| crystal | case | method | remark | initial-state O 1s core-level binding energy shift relative to the O average in the defect-free film [eV] | initial-state O 1s core-level binding energy shift relative to the same atom in the defect-free structure [eV] |
|---|---|---|---|---|---|
| amorphous oxide of In and Ga in the atomic ratio 1:1 | O atom (bonded to 2 In and 2 Ga; 3.42 Å from the defect) at an O vacancy (charge +2; the missing O was bonded to 3 In and 1 Ga; nearest metals In at 2.0 Å, In at 2.1 Å, Ga at 2.3 Å, In at 2.5 Å and Ga at 3.3 Å) | r2SCAN meta-GGA | not checked against measurements; a learned potential made the glass; without the cell's charged background, about 0.2 eV higher per unit of positive charge; with the core hole its sign may differ | 0.17 | 0.09 |
| amorphous oxide of In and Ga in the atomic ratio 3:1 | O atom (bonded to 1 In and 2 Ga; 2.55 Å from the defect) at an O vacancy holding one H (charge +1; as H on metal; the missing O was bonded to 2 In and 2 Ga; nearest metals Ga at 1.9 Å, In at 2.3 Å, Ga at 2.4 Å, In at 2.5 Å and Ga at 3.4 Å) | r2SCAN meta-GGA | not checked against measurements; a learned potential made the glass; the structure isn't a minimum in HSE06; includes a lasting rearrangement of the glass; without the cell's charged background, about 0.2 eV higher per unit of positive charge; with the core hole its sign may differ | 0.49 | 0.34 |
| amorphous In-Ga-Zn-O (In:Ga:Zn = 1:4:1) | O atom (bonded to 2 In and 2 Ga; 2.94 Å from the defect) at an O vacancy (charge 0; the missing O was bonded to 2 Ga and 1 Zn; nearest metals Ga at 1.5 Å, Ga at 1.6 Å, Zn at 2.2 Å, Zn at 3.6 Å and Zn at 3.6 Å) | r2SCAN meta-GGA | not checked against measurements; a learned potential made the glass; with the core hole its sign may differ | 0.51 | -0.13 |
| amorphous In-Ga-Zn-O (In:Ga:Zn = 1:1:2) | O atom (of a hydroxyl; neighbours Ga at 2.07 Å (which has 5 O), In at 2.12 Å (4 O); H at 0.979 Å; 0.98 Å from the defect) at interstitial H (charge +1; as a hydroxyl; nearest metals Ga at 2.5 Å, In at 2.6 Å, In at 2.7 Å, Ga at 2.9 Å and Zn at 3.0 Å) | r2SCAN meta-GGA | not checked against measurements; a learned potential made the glass; without the cell's charged background, about 0.2 eV higher per unit of positive charge; with the core hole its sign may differ | 0.81 | 1.07 |
| amorphous oxide of In and Ga in the atomic ratio 1:2 | O atom (bonded to 2 In and 2 Ga; to 2 In and 1 Ga without the defect; 2.61 Å from the defect) at interstitial H (charge -1; as H on metal; nearest metals In at 1.8 Å, Ga at 1.9 Å, Ga at 2.6 Å, In at 2.7 Å and Ga at 3.2 Å) | r2SCAN meta-GGA | not checked against measurements; a learned potential made the glass; usually not the lowest form at this charge; without the cell's charged background, about 0.2 eV higher per unit of positive charge; with the core hole its sign may differ | 0.06 | -0.20 |
| a-Ga2O3 | O atom (bonded to 3 Ga; 3.96 Å from the defect) at an O vacancy holding one H (charge +1; as H on metal; the missing O was bonded to 3 Ga; nearest metals Ga at 1.9 Å, Ga at 1.9 Å, Ga at 2.2 Å, Ga at 3.2 Å and Ga at 3.4 Å) | r2SCAN meta-GGA | not checked against measurements; a learned potential made the glass; without the cell's charged background, about 0.2 eV higher per unit of positive charge; with the core hole its sign may differ | -0.28 | -0.23 |
| amorphous In-Ga-Zn-O (In:Ga:Zn = 2:1:3) | O atom (bonded to 1 In, 1 Ga and 1 Zn; 2.83 Å from the defect) at an O vacancy holding two H (charge +2; as one H on metal and a hydroxyl; the missing O was bonded to 2 In and 2 Zn; nearest metals In at 2.1 Å, In at 2.2 Å, Zn at 2.6 Å, Zn at 3.1 Å and Zn at 3.2 Å) | r2SCAN meta-GGA | not checked against measurements; a learned potential made the glass; without the cell's charged background, about 0.2 eV higher per unit of positive charge; with the core hole its sign may differ | -0.09 | 0.25 |
| amorphous oxide of Ga and Zn in the atomic ratio 1:5 | O atom (bonded to 4 Zn; 3.74 Å from the defect) at an O vacancy (charge +2; the missing O was bonded to 1 Ga and 2 Zn; nearest metals Ga at 2.4 Å, Zn at 2.7 Å, Zn at 2.7 Å, Zn at 2.7 Å and Zn at 2.8 Å) | r2SCAN meta-GGA | not checked against measurements; a learned potential made the glass; without the cell's charged background, about 0.2 eV higher per unit of positive charge; with the core hole its sign may differ | -0.17 | 0.12 |